DFT results

gamma-Si3N4
functional: PET-OMat-S+D3(BJ) (machine-learned potential)
energy relative to the P31c structure: 86.25 meV/atom